With r²SCAN, we obtain for vanadium diffusing by the vacancy mechanism in zirconium (space group P63/mmc) (replacing zirconium, with a zirconium-site vacancy as its partner) a magnetic moment of V (in the lowest state) of 2.46 μB, a relaxation volume (in the lowest state) of -17.0 Å³ and a shortest V-Zr distance (in the lowest state) of 3.03 Å.

Calculations on a vanadium-for-aluminum substitution in Ti2AlN (space group P63/mmc) with optB86b-vdW on r2SCAN geometries yield a magnetic moment of V of 0.45 μB.

With PBEsol on r2SCAN geometries, we obtain for interstitial vanadium diffusion in pentatitanium trisilicide (space group P63/mcm) a magnetic moment of V (at the transition state) of 0 μB.

Calculations on vanadium diffusing by the vacancy mechanism in niobium diboride (space group P6/mmm) (replacing niobium, with a niobium-site vacancy as its partner) with optB86b-vdW on r2SCAN geometries yield a magnetic moment of V (in the lowest state) of 0 μB.